Cd1 Cu6 Li1 (#123) by PET-OMat-S (machine-learned potential) → Hill shear modulus 27.79 GPa, VRH Young's modulus 76.40 GPa, second-order elastic constant C11 128.9 GPa, second-order elastic constant C12 81.91 GPa, second-order elastic constant C13 97.08 GPa, second-order elastic constant C33 107.1 GPa
Ga1 S1 (#225) by LDA → formation energy -0.6 eV per atom; vs lab value: Ga1 S1 (P63/mmc): formation enthalpy -209.2 kJ/mol, or -1.084 eV/atom (298.15 K)